Computed values

We ran r2SCAN meta-GGA on Sr2BaCd3Pb2Te8 (C2/m) (remark: doubtful: the cell and its end members may not have kept one structure) and found that its mixing enthalpy with respect to P2/m SrBa2PbTe4 and P2/m SrCd2PbTe4 is 43.65 meV/atom. We ran MS-B86bl on the trigonal Ga2Ni2YMg (11-20) surface (P-3m1) (8.3 Å film) and found that its work function φ is 4.04 eV. When the tetragonal Al5FeRu4 (110) surface (P4/mmm) (6.3 Å film) is calculated with MACE-MPA-0 (machine-learned potential), the surface energy per unit area is 2.09 J/m². We ran GGA-PBEsol on GdPd2Si (Pnma) and found that its average volume per atom is 17.3 A^3/atom. We ran optB88-vdW on a Cu_Au center (11-fold site) in hexagonal Sn2Zn3Au2 (P6_3/mmc) (1 in 12) and found that its DOS near E_F (about ±0.4 eV) is 0.323 states/eV per atom. When the tetragonal Au3Ca2Sr (101) surface (P4/mmm) (3.4 Å film) is calculated with r²SCAN+SOC, the DOS near E_F (about ±0.2 eV) is 0.720 states/eV per atom. When the orthorhombic AgHS (110) surface (Ama2) (8.6 Å film) is calculated with HSE06 hybrid DFT, the E_vac − E_CBM is 3.32 eV. We ran r2SCAN meta-GGA on the tetragonal CrZrB (001) surface (P4/nmm) (20.1 Å film) and found that its work function φ is 3.62 eV.